Calculations on GaInCu2O4 (space group No. 164) with DFT-PBEsol yield an arithmetic mean of the Voigt and Reuss shear moduli of 44.08 GPa, an aggregate Young's modulus Y (VRH) of 120.2 GPa, an elastic stiffness coefficient c11 of 188.7 GPa, an elastic stiffness coefficient c12 of 86.30 GPa and an elastic stiffness coefficient c13 of 112.0 GPa. With MACE-MPA-0 (machine-learned potential), we obtain for InGa7As8 (space group No. 6) an arithmetic mean of the Voigt and Reuss shear moduli of 28.73 GPa, an aggregate Young's modulus Y (VRH) of 74.28 GPa, a ν_VRH of 0.292, a hardness (Vickers, empirical estimate) of 4.339 GPa, a longitudinal acoustic velocity (polycrystalline average) of 4.384 km s⁻¹ and a polycrystalline transverse sound velocity of 2.374 km s⁻¹.